Calculated properties

Bi2GeTe4 [R-3m], Al on Ge's site
functional: the study of a defect in HSE06 (with r2SCAN+rVV10's lattice and size correction)
EC − ED (HSE06): 0.19 eV
acceptor transition level of the defect above the valence band maximum (HSE06): 0.80 eV
deepest defect level from the nearest band edge (HSE06): 0.19 eV

CaMg6Zn2 [P4/mmm, #123]
functional: r²SCAN
E_form: -0.1 eV/atom

MgTiN2 [R-3m, #166], substitutional sodium impurity at the magnesium site (NaMg)
functional: the study of a defect (r2SCAN, against HSE06's band edges)
E_f(defect) at EF = (EV + EC)/2 for the most favorable chemical potentials: 1.33 eV

Sr2GaO4 [I4/mmm, #139]
functional: r²SCAN
E_form: -2.4 eV/atom

Zn2SnS4 [I-42m]
functional: HSE
net magnetization: 0.0 μB/atom

Bi15Sc16TaS48 [R3, #146]
functional: HSEsol
E_form: -1.2 eV/atom

Cd3BeSe4 [P-43m, #215], copper at an interstitial site (Cu_i)
functional: r2SCAN+rVV10
change in cell volume induced by one extra copper atom: 16.6 Å3
change in total magnetization of the cell upon insertion of one Cu atom: 0.00 μ_B

GaAs
functional: evGW0
calculated VBM–CBM gap: 1.6 eV
experiment: band gap 1.43 eV (bulk)

MgRh7 (110) surface [Fm-3m, #225]
functional: r²SCAN
work function: 4.5 eV

Li2CeN2 [P-3m1, #164]
functional: HSE
mean atomic volume: 12 Å³/atom

Ta9Nb18SiB36 [Imm2], no spin
functional: r²SCAN
E_form: -0.7 eV/atom

Ba4In2Te2Se5 [P4/mbm], Ag on In's site
functional: the study of a defect (r2SCAN+rVV10, against HSE06's band edges)
E_f(defect) at EF = (EV + EC)/2 for the most favorable chemical potentials: 0.28 eV

Ag24CrSb7O32 [P1, #1]
functional: r²SCAN
volumetric mass density: 7.54 g/cc
energy relative to competing phases: 26 meV/atom
cohesive energy of the solid: 3.61 eV/atom

SrBe8Cd7Si16As32 (101) surface [I-4, #82]
functional: r²SCAN
remark: may be polar
surface formation energy: 0.8 J m⁻²

ordered CdSe0.25S0.75 [P-43m, #215]
functional: r²SCAN
volumetric mass density: 4.96 g/cc
energy relative to competing phases: 6 meV/atom
cohesive energy of the solid: 2.74 eV/atom

Mn3WO6 [R-3, #148]
functional: HSE
calculated VBM–CBM gap: 2.8 eV

Cd31MoSe32 [Pm-3m, #221]
functional: r²SCAN
E_form: -0.7 eV/atom

CuIn2S3I [Cm, #8]
functional: HSE
mean atomic volume: 26 Å³/atom

Ruddlesden-Popper Sr4Fe3O10
functional: r2SCAN+U
remark: the magnetic order is undecided
largest local moment: 3.56 μ_B
saturation magnetic polarisation Js: 0.68 T
absolute DOS spin polarization at EF: 100 %
FM stabilisation energy against the most favourable competing order: 1 meV per magnetic atom

ordered Mg1.5Zn0.5Au (041) surface [Cmmm, #65]
functional: r²SCAN
surface formation energy: 0.9 J m⁻²

Ba2Ru7O18 [P-1, #2]
functional: r²SCAN
calculated direct gap Eg^dir: 0.24 eV

Sc2ZrN3 [C2/m, #12]
functional: r²SCAN
remark: 100% if the elements aren't told apart
fractional area of the dominant set of symmetry-equivalent faces on the Wulff polyhedron: 66.8 %

SrSiO3 [P-1]
functional: r2SCAN+rVV10
G: 38 GPa
Young's modulus: 97 GPa

Sr2Ca2Bi2O [I4/mmm, #139]
functional: r²SCAN
bulk modulus B0: 45 GPa